Calculated properties

Crystal	Space group	System	measured	Theory	Electron effective mass [m_e]
cubic perovskite calcium hafnium oxide	-	-	-	PBE	0.52
GeO (germanous oxide)	Cmc2₁	-	-	LDA	0.37
GaN (gallium mononitride)	-	sheet	-	PBEsol	0.25
15R-SiC	R3m	-0.5% biaxial strain in the (0001) plane	unstrained SiC (15R, R3m): electron mass = 1 m_e	BLYP+D3(BJ)	0.37
ordered Ge₁.₅Si₁.₅N₄	R3	-4.5% biaxial strain in the (0001) plane, other dimensions held	-	PBE	0.74
TaSbO₅	Pm	-	-	PBE	0.46
SnGe₃Si₂N₈	Pm	+1.5% biaxial strain in the (001) plane, other dimensions held	-	LDA	0.31
wurtzite-derived magnesium germanium nitride	-	+1% biaxial strain in the (001) plane	-	vdW-DF-cx	0.24
smithsonite (zinc(II) carbonate)	-	+3% biaxial strain in the (10-10) plane	-	mBJ	0.82
ordered Sc₀.₇₅In₀.₂₅N	R3̄m	+0.8% uniaxial strain along [0001]	-	PBEsol	0.41
ZnBe₃O₃Se	Pm	-0.75% uniaxial strain along [100]	-	PBEsol	0.37
ScSi2TaO8	I-4m2	-	-	LAK	1.86